Relaxed structures from a DFT study of Ir on Si's site at the 30° Shockley partial in Si (Fd-3m)

They can include metastable forms and reference structures, such as a clean host or a free molecule. Learned potentials proposed many of the starting structures, and made any amorphous part.

The defect in the dipole's cell (IrSi575, charge -1), relaxed in r2SCAN:
576
Lattice="20.5541 -18.8822 0.9265 19.5229 18.8822 -0.7957 0 0 15.3992" pbc="T T T"
Si 11.99 9.037 -0.317
Si 27.569 9.816 -0.269
Si 25.383 6.671 -0.171
Si 25.361 9.019 -0.183
Si 14.227 9.828 -0.21
Si 14.248 12.202 -0.199
Si 16.551 3.535 -0.081
Si 23.228 3.529 -0.062
Si 16.499 5.892 -0.15
Si 23.173 5.882 -0.12
Si 18.725 6.67 -0.121
Si 18.705 9.027 -0.14
Si 20.93 9.808 -0.135
Si 20.938 12.165 -0.11
Si 23.159 12.95 -0.135
Si 16.495 12.963 -0.124
Si 16.549 15.323 -0.06
Si 23.194 15.306 -0.071
Si 21.02 2.741 -0.039
Si 18.795 16.11 -0.028
Si 12.383 -0.411 0.142
Si 18.923 -0.397 0.086
Si 14.554 0.39 0.071
Si 21.131 0.387 0.068
Si 12.423 -2.78 0.266
Si 25.747 -2.751 0.273
Si 28.086 -6.66 0.414
Si 10.288 -6.039 0.432
Si 10.285 -3.73 0.434
Si 30.32 -5.837 0.519
Si 30.322 -3.451 0.467
Si 8.049 -6.733 0.552
Si 5.879 -2.774 0.667
Si 32.589 -2.703 0.814
Si 5.958 -0.392 0.843
Si 3.795 0.41 0.931
Si 39.535 -0.402 1.045
Si 37.336 0.399 1.081
Si 32.795 -0.356 1.231
Si 4.065 2.765 1.157
Si 6.333 3.532 1.241
Si 6.377 5.897 1.319
Si 33.104 3.603 1.421
Si 33.125 5.94 1.471
Si 8.626 6.65 1.521
Si 30.891 2.87 1.641
Si 28.701 6.701 1.6
Si 28.687 9.042 1.627
Si 10.875 9.843 1.585
Si 9.19 -0.625 1.715
Si 10.951 2.696 1.682
Si 13.136 5.884 1.683
Si 26.498 5.902 1.75
Si 15.353 9.04 1.73
Si 13.175 3.52 1.765
Si 26.537 3.553 1.808
Si 19.842 5.882 1.814
Si 15.366 6.676 1.757
Si 22.06 6.665 1.805
Si 22.037 9.018 1.788
Si 17.588 9.815 1.78
Si 24.253 9.8 1.751
Si 24.253 12.149 1.773
Si 17.603 12.174 1.803
Si 19.835 12.956 1.823
Si 17.679 2.746 1.868
Si 24.342 2.747 1.87
Si 19.897 3.527 1.875
Si 19.885 15.313 1.889
Si 22.112 16.108 1.875
Si 15.601 -0.4 2.045
Si 22.246 -0.4 2.009
Si 28.805 -0.378 2.006
Si 11.249 0.368 2.038
Si 17.806 0.393 2.01
Si 24.437 0.393 1.992
Si 17.957 -16.118 2.081
Si 20.184 -15.322 2.068
Si 20.234 -12.964 2.144
Si 20.174 -3.537 2.121
Si 15.726 -2.755 2.131
Si 22.39 -2.753 2.132
Si 15.814 -12.164 2.196
Si 22.464 -12.179 2.164
Si 15.817 -9.815 2.225
Si 22.482 -9.82 2.197
Si 18.032 -9.03 2.19
Si 24.715 -9.04 2.247
Si 18.012 -6.676 2.181
Si 24.705 -6.678 2.23
Si 13.569 -5.911 2.24
Si 20.228 -5.892 2.174
Si 13.528 -3.556 2.192
Si 26.896 -3.527 2.237
Si 11.386 -9.075 2.342
Si 26.936 -5.89 2.311
Si 9.171 -2.885 2.326
Si 29.119 -2.706 2.323
Si 30.877 0.613 2.26
Si 29.2 -9.849 2.407
Si 11.375 -6.735 2.367
Si 31.449 -6.658 2.472
Si 6.943 -5.959 2.496
Si 6.962 -3.62 2.542
Si 33.697 -5.896 2.653
Si 33.74 -3.531 2.718
Si 7.26 0.365 2.694
Si 36.01 -2.769 2.804
Si 2.719 -0.404 2.844
Si 0.528 0.4 2.886
Si 36.284 -0.413 3.01
Si 34.115 0.386 3.079
Si 7.478 2.707 3.149
Si 34.195 2.764 3.292
Si 32.024 6.713 3.417
Si 9.748 3.435 3.538
Si 29.792 3.713 3.539
Si 9.753 5.827 3.48
Si 29.784 6.021 3.543
Si 11.992 9.033 3.537
Si 11.988 6.652 3.582
Si 14.231 9.818 3.646
Si 27.582 9.807 3.58
Si 14.318 2.739 3.733
Si 27.65 2.773 3.73
Si 16.492 5.89 3.702
Si 23.179 5.885 3.731
Si 18.72 6.668 3.731
Si 25.389 6.68 3.681
Si 18.704 9.027 3.71
Si 25.365 9.028 3.668
Si 20.929 9.809 3.716
Si 14.252 12.186 3.664
Si 20.942 12.167 3.738
Si 16.495 12.958 3.732
Si 23.166 12.953 3.713
Si 21.022 2.744 3.813
Si 16.543 3.53 3.772
Si 23.23 3.531 3.791
Si 16.549 15.317 3.803
Si 23.214 15.31 3.774
Si 18.79 16.108 3.828
Si 18.946 -0.394 3.936
Si 25.52 -0.396 3.947
Si 21.144 0.391 3.926
Si 27.693 0.406 3.898
Si 21.275 -16.114 3.985
Si 16.88 -15.316 4.032
Si 23.517 -15.321 4.015
Si 19.054 -2.749 4.036
Si 12.231 -0.429 4.048
Si 14.444 0.388 3.954
Si 16.913 -12.96 4.103
Si 23.574 -12.961 4.092
Si 19.133 -12.173 4.079
Si 19.142 -9.816 4.112
Si 21.366 -9.033 4.119
Si 21.348 -6.676 4.108
Si 16.9 -5.893 4.107
Si 23.573 -5.896 4.139
Si 16.847 -3.54 4.057
Si 23.523 -3.54 4.079
Si 12.417 -2.776 4.123
Si 25.742 -2.744 4.125
Si 25.816 -12.186 4.161
Si 12.506 -9.838 4.241
Si 25.842 -9.818 4.186
Si 14.71 -9.032 4.161
Si 14.691 -6.683 4.155
Si 28.082 -9.037 4.305
Si 28.091 -6.657 4.261
Si 10.245 -5.919 4.289
Si 10.226 -3.557 4.298
Si 30.342 -3.447 4.302
Si 8.046 -6.729 4.403
Si 30.33 -5.836 4.358
Si 5.919 -2.794 4.51
Si 32.632 -2.729 4.643
Si 6.134 -0.43 4.63
Si 3.927 0.392 4.733
Si 30.939 0.611 4.72
Si 39.508 -0.406 4.932
Si 33 -0.398 4.986
Si 37.322 0.398 4.984
Si 4.083 2.757 4.996
Si 6.346 3.521 5.074
Si 33.136 3.611 5.243
Si 6.384 5.89 5.161
Si 33.138 5.948 5.317
Si 30.934 2.866 5.368
Si 8.63 6.649 5.366
Si 10.874 9.848 5.434
Si 10.923 2.681 5.547
Si 13.126 5.873 5.538
Si 28.695 6.725 5.505
Si 28.685 9.059 5.502
Si 13.159 3.504 5.621
Si 26.498 5.902 5.602
Si 15.359 6.667 5.612
Si 15.352 9.032 5.586
Si 22.035 9.018 5.638
Si 17.588 9.809 5.632
Si 24.251 9.801 5.602
Si 24.248 12.148 5.628
Si 29 -0.346 5.733
Si 17.683 2.749 5.717
Si 24.345 2.747 5.723
Si 19.898 3.53 5.726
Si 26.543 3.55 5.654
Si 19.843 5.885 5.664
Si 22.061 6.665 5.655
Si 17.608 12.168 5.655
Si 19.839 12.954 5.672
Si 19.893 15.312 5.736
Si 22.123 16.109 5.718
Si 17.829 0.396 5.843
Si 17.957 -16.115 5.94
Si 20.184 -15.317 5.925
Si 15.633 -0.399 5.857
Si 22.249 -0.399 5.876
Si 24.445 0.393 5.867
Si 20.235 -12.959 5.998
Si 15.824 -12.156 6.043
Si 22.464 -12.172 6.018
Si 22.486 -9.812 6.048
Si 18.037 -9.025 6.042
Si 18.013 -6.672 6.035
Si 20.229 -5.889 6.027
Si 13.534 -3.557 6.042
Si 20.175 -3.534 5.974
Si 15.731 -2.753 5.975
Si 22.391 -2.752 5.985
Si 11.092 0.348 5.988
Si 15.821 -9.808 6.076
Si 24.72 -9.03 6.099
Si 24.716 -6.666 6.078
Si 13.575 -5.91 6.085
Si 26.921 -3.505 6.08
Si 11.387 -9.069 6.171
Si 11.379 -6.733 6.17
Si 26.95 -5.873 6.157
Si 29.158 -2.682 6.154
Si 29.201 -9.849 6.256
Si 31.445 -6.65 6.324
Si 9.145 -2.876 6.304
Si 6.938 -5.964 6.353
Si 6.944 -3.626 6.422
Si 33.694 -5.897 6.509
Si 33.737 -3.532 6.581
Si 2.785 -0.404 6.645
Si 7.093 0.394 6.647
Si 36 -2.764 6.661
Si 0.595 0.4 6.702
Si 36.195 -0.4 6.891
Si 9.143 -0.623 6.959
Si 34.003 0.422 6.972
Si 7.448 2.725 7.019
Si 34.167 2.784 7.15
Si 9.745 5.834 7.334
Si 32.03 6.715 7.266
Si 9.732 3.444 7.394
Si 29.859 3.553 7.371
Si 29.829 5.907 7.381
Si 11.982 6.657 7.433
Si 11.989 9.039 7.388
Si 27.57 9.816 7.439
Si 25.383 6.674 7.531
Si 25.361 9.022 7.517
Si 14.229 9.822 7.499
Si 14.251 12.191 7.519
Si 14.331 2.739 7.58
Si 27.669 2.77 7.568
Si 16.55 3.536 7.622
Si 23.229 3.528 7.642
Si 16.498 5.893 7.553
Si 23.175 5.882 7.583
Si 18.724 6.671 7.582
Si 18.704 9.028 7.563
Si 20.929 9.809 7.567
Si 20.937 12.166 7.592
Si 16.498 12.958 7.579
Si 23.158 12.951 7.567
Si 16.556 15.316 7.65
Si 23.193 15.307 7.63
Si 27.866 0.425 7.674
Si 21.022 2.742 7.663
Si 18.8 16.11 7.675
Si 21.29 -16.114 7.83
Si 12.379 -0.412 7.843
Si 18.929 -0.394 7.799
Si 25.653 -0.386 7.761
Si 14.55 0.39 7.775
Si 21.14 0.389 7.791
Si 16.866 -15.316 7.886
Si 23.529 -15.322 7.856
Si 23.58 -12.962 7.937
Si 19.131 -12.172 7.932
Si 16.843 -3.535 7.909
Si 23.538 -3.529 7.925
Si 19.052 -2.748 7.889
Si 16.91 -12.959 7.955
Si 25.823 -12.189 8.006
Si 19.146 -9.814 7.963
Si 25.845 -9.819 8.034
Si 14.707 -9.034 8.012
Si 21.37 -9.029 7.97
Si 14.683 -6.684 8.008
Si 21.357 -6.671 7.957
Si 16.894 -5.89 7.959
Si 23.583 -5.888 7.988
Si 12.422 -2.78 7.967
Si 25.765 -2.739 7.969
Si 12.493 -9.822 8.09
Si 28.092 -6.652 8.111
Si 10.288 -6.038 8.134
Si 10.284 -3.729 8.135
Si 28.084 -9.034 8.153
Si 30.326 -5.822 8.211
Si 30.336 -3.429 8.157
Si 8.049 -6.733 8.256
Si 5.878 -2.774 8.368
Si 32.617 -2.71 8.498
Si 5.953 -0.392 8.544
Si 3.79 0.411 8.633
Si 39.567 -0.405 8.747
Si 37.382 0.397 8.79
Si 32.9 -0.374 8.879
Si 4.064 2.766 8.858
Si 6.332 3.533 8.941
Si 6.377 5.898 9.019
Si 33.119 3.608 9.118
Si 33.137 5.944 9.169
Si 8.625 6.654 9.22
Si 30.919 2.855 9.321
Si 28.711 6.695 9.321
Si 28.692 9.037 9.336
Si 10.872 9.857 9.285
Si 9.186 -0.625 9.415
Si 10.95 2.696 9.382
Si 13.134 5.885 9.384
Si 26.507 5.898 9.441
Si 15.353 9.039 9.437
Si 13.173 3.52 9.466
Si 26.551 3.549 9.496
Si 19.842 5.883 9.515
Si 15.365 6.676 9.461
Si 22.06 6.664 9.506
Si 22.037 9.018 9.489
Si 17.587 9.815 9.483
Si 24.254 9.8 9.452
Si 24.253 12.148 9.474
Si 17.603 12.175 9.509
Si 19.834 12.957 9.526
Si 17.681 2.746 9.569
Si 24.36 2.743 9.565
Si 19.899 3.528 9.576
Si 19.885 15.314 9.594
Si 22.112 16.109 9.579
Si 15.599 -0.4 9.747
Si 22.316 -0.392 9.71
Si 28.924 -0.346 9.666
Si 11.245 0.368 9.739
Si 17.805 0.393 9.713
Si 24.539 0.393 9.697
Si 17.964 -16.117 9.784
Si 20.188 -15.319 9.77
Si 20.237 -12.961 9.846
Si 20.187 -3.53 9.821
Si 15.726 -2.754 9.832
Si 22.406 -2.746 9.832
Si 15.822 -12.156 9.897
Si 22.467 -12.176 9.865
Si 15.823 -9.809 9.926
Si 22.486 -9.816 9.898
Si 18.038 -9.024 9.891
Si 24.719 -9.035 9.947
Si 18.019 -6.671 9.881
Si 24.713 -6.671 9.928
Si 13.57 -5.91 9.942
Si 20.236 -5.885 9.874
Si 13.528 -3.555 9.893
Si 26.916 -3.517 9.932
Si 31.025 0.601 9.893
Si 11.387 -9.073 10.047
Si 26.943 -5.881 10.009
Si 9.17 -2.885 10.026
Si 29.136 -2.684 10.017
Si 29.2 -9.844 10.107
Si 11.375 -6.734 10.069
Si 31.443 -6.639 10.176
Si 6.943 -5.959 10.199
Si 6.962 -3.62 10.243
Si 33.692 -5.877 10.361
Si 33.727 -3.507 10.432
Si 7.257 0.366 10.394
Si 36.008 -2.764 10.505
Si 2.719 -0.404 10.552
Si 0.529 0.4 10.6
Si 36.321 -0.416 10.71
Si 34.161 0.372 10.76
Si 7.478 2.708 10.849
Si 34.194 2.746 10.988
Si 32.026 6.703 11.118
Si 9.747 3.436 11.237
Si 9.752 5.829 11.179
Si 11.989 9.039 11.236
Si 29.829 3.652 11.261
Si 29.803 5.975 11.252
Si 11.986 6.657 11.281
Si 14.226 9.827 11.349
Si 27.584 9.803 11.284
Si 14.318 2.738 11.432
Si 27.66 2.79 11.417
Si 16.493 5.889 11.402
Si 23.184 5.881 11.428
Si 18.72 6.669 11.431
Si 25.395 6.672 11.377
Si 18.704 9.027 11.41
Si 25.368 9.022 11.366
Si 20.929 9.809 11.416
Si 14.244 12.199 11.368
Si 20.943 12.167 11.439
Si 16.49 12.963 11.436
Si 23.167 12.952 11.414
Si 21.031 2.743 11.51
Si 16.543 3.53 11.472
Si 23.241 3.527 11.486
Si 16.54 15.323 11.506
Si 23.215 15.31 11.475
Si 18.783 16.11 11.532
Si 18.962 -0.395 11.627
Si 21.168 0.39 11.612
Si 27.878 0.454 11.627
Si 21.275 -16.114 11.688
Si 16.872 -15.318 11.731
Si 23.517 -15.32 11.716
Si 19.058 -2.749 11.733
Si 12.228 -0.429 11.748
Si 25.666 -0.376 11.664
Si 14.44 0.388 11.653
Si 16.913 -12.964 11.804
Si 23.574 -12.961 11.793
Si 19.132 -12.172 11.781
Si 19.145 -9.815 11.812
Si 21.369 -9.028 11.819
Si 21.356 -6.669 11.807
Si 16.901 -5.894 11.806
Si 23.584 -5.885 11.839
Si 16.85 -3.541 11.756
Si 23.545 -3.525 11.777
Si 12.416 -2.776 11.823
Si 25.774 -2.733 11.827
Si 25.816 -12.184 11.861
Si 12.508 -9.847 11.941
Si 25.842 -9.817 11.886
Si 14.71 -9.036 11.861
Si 14.692 -6.686 11.855
Si 28.081 -9.033 12.004
Si 28.088 -6.652 11.962
Si 10.245 -5.919 11.99
Si 10.226 -3.557 11.998
Si 30.324 -3.422 12.015
Si 8.047 -6.732 12.105
Si 30.318 -5.815 12.064
Si 5.919 -2.792 12.21
Si 32.582 -2.64 12.322
Si 6.134 -0.43 12.333
Ir 30.685 0.451 12.277
Si 3.927 0.393 12.438
Si 39.494 -0.404 12.647
Si 32.828 -0.241 12.594
Si 37.303 0.399 12.701
Si 4.084 2.757 12.697
Si 6.346 3.522 12.775
Si 33.063 3.523 12.938
Si 6.385 5.891 12.86
Si 33.104 5.883 13.014
Si 30.89 2.598 13.068
Si 8.63 6.652 13.065
Si 10.873 9.854 13.133
Si 10.923 2.682 13.246
Si 13.126 5.874 13.236
Si 28.704 6.703 13.201
Si 28.69 9.042 13.201
Si 13.159 3.505 13.319
Si 26.502 5.896 13.301
Si 15.359 6.668 13.31
Si 15.352 9.033 13.282
Si 22.037 9.016 13.336
Si 17.587 9.81 13.331
Si 24.253 9.797 13.3
Si 24.249 12.145 13.327
Si 17.686 2.747 13.413
Si 24.352 2.746 13.422
Si 19.902 3.528 13.421
Si 26.548 3.546 13.353
Si 19.845 5.883 13.361
Si 22.063 6.664 13.35
Si 17.607 12.17 13.353
Si 19.838 12.955 13.371
Si 19.892 15.313 13.435
Si 22.122 16.109 13.418
Si 17.831 0.394 13.531
Si 24.474 0.391 13.543
Si 17.949 -16.114 13.64
Si 20.178 -15.318 13.626
Si 15.635 -0.4 13.55
Si 22.269 -0.4 13.559
Si 20.233 -12.961 13.698
Si 15.795 -12.192 13.742
Si 22.463 -12.173 13.718
Si 22.485 -9.813 13.748
Si 18.025 -9.039 13.742
Si 18.008 -6.683 13.733
Si 20.227 -5.894 13.725
Si 13.534 -3.559 13.741
Si 20.177 -3.538 13.671
Si 15.731 -2.755 13.672
Si 22.395 -2.754 13.68
Si 29.037 -0.295 13.693
Si 11.093 0.349 13.688
Si 15.808 -9.834 13.775
Si 24.718 -9.031 13.798
Si 24.714 -6.668 13.78
Si 13.575 -5.912 13.783
Si 26.925 -3.507 13.79
Si 11.387 -9.076 13.869
Si 11.379 -6.738 13.869
Si 26.947 -5.875 13.861
Si 29.152 -2.665 13.889
Si 29.201 -9.846 13.955
Si 31.438 -6.643 14.021
Si 9.145 -2.875 14.004
Si 6.937 -5.963 14.052
Si 6.945 -3.625 14.121
Si 33.677 -5.857 14.2
Si 33.704 -3.475 14.262
Si 2.78 -0.404 14.35
Si 7.096 0.395 14.346
Si 35.979 -2.75 14.359
Si 0.588 0.399 14.409
Si 36.107 -0.383 14.588
Si 9.146 -0.622 14.659
Si 33.879 0.436 14.656
Si 7.45 2.726 14.719
Si 34.148 2.782 14.852
Si 29.86 3.49 15.042
Si 9.746 5.834 15.033
Si 32.017 6.692 14.959
Si 9.734 3.445 15.093
Si 29.824 5.863 15.077
Si 11.984 6.656 15.131
Si 14.332 2.738 15.277
Si 27.651 2.772 15.289
Si 21.288 -16.114 15.529
Si 25.563 -0.402 15.495
Si 27.737 0.424 15.46
Si 16.851 -15.322 15.586
Si 23.528 -15.323 15.556
Si 23.579 -12.963 15.636
Si 19.123 -12.177 15.63
Si 16.841 -3.54 15.607
Si 23.525 -3.54 15.626
Si 19.049 -2.751 15.584
Si 16.901 -12.967 15.654
Si 25.822 -12.192 15.705
Si 19.14 -9.821 15.662
Si 25.843 -9.823 15.733
Si 14.7 -9.045 15.709
Si 21.364 -9.035 15.669
Si 14.68 -6.692 15.705
Si 21.349 -6.678 15.656
Si 16.89 -5.896 15.657
Si 23.574 -5.897 15.688
Si 12.488 -9.84 15.787
Si 28.081 -9.039 15.854
